DFT results

NiVTe2 [P-3m1] / a learned potential, on slabs that it relaxed and DFT didn't / weighted surface energy ⟨γ⟩ from the Wulff construction (slabs optimised with an ML potential, not with DFT) 0.58 J m⁻² / area fraction of the dominant facet family in the Wulff shape (MLIP-relaxed slabs, no DFT relaxation) 47.6 % / flatness of the Wulff construction from slabs optimized with a machine-learned interatomic potential and not with DFT 1 / elongation of the equilibrium crystal shape from slabs relaxed with a machine-learned potential rather than DFT 1.06 / sphericity of the equilibrium crystal shape from slabs relaxed with a machine-learning potential rather than DFT 0.94
BaIrO5 [P-1] / a learned potential, on slabs that it relaxed and DFT didn't / weighted surface energy ⟨γ⟩ from the Wulff construction (slabs optimised with an ML potential, not with DFT) 0.40 J m⁻² / area fraction of the dominant facet family in the Wulff shape (MLIP-relaxed slabs, no DFT relaxation) 23 % / flatness of the Wulff construction from slabs optimized with a machine-learned interatomic potential and not with DFT 1.304 / elongation of the equilibrium crystal shape from slabs relaxed with a machine-learned potential rather than DFT 1.18 / sphericity of the equilibrium crystal shape from slabs relaxed with a machine-learning potential rather than DFT 0.90
Cu2CdSiTe2Se2 [Fmm2] / a learned potential, on slabs that it relaxed and DFT didn't / weighted surface energy ⟨γ⟩ from the Wulff construction (slabs optimised with an ML potential, not with DFT) 0.51 J m⁻² / area fraction of the dominant facet family in the Wulff shape (MLIP-relaxed slabs, no DFT relaxation) 41 % / flatness of the Wulff construction from slabs optimized with a machine-learned interatomic potential and not with DFT 1.299 / elongation of the equilibrium crystal shape from slabs relaxed with a machine-learned potential rather than DFT 1.08 / sphericity of the equilibrium crystal shape from slabs relaxed with a machine-learning potential rather than DFT 0.94
Sc4BiS2 [Pnma] / a learned potential, on slabs that it relaxed and DFT didn't / weighted surface energy ⟨γ⟩ from the Wulff construction (slabs optimised with an ML potential, not with DFT) 1.06 J m⁻² / area fraction of the dominant facet family in the Wulff shape (MLIP-relaxed slabs, no DFT relaxation) 29 % / flatness of the Wulff construction from slabs optimized with a machine-learned interatomic potential and not with DFT 1.141 / elongation of the equilibrium crystal shape from slabs relaxed with a machine-learned potential rather than DFT 1.04 / sphericity of the equilibrium crystal shape from slabs relaxed with a machine-learning potential rather than DFT 0.94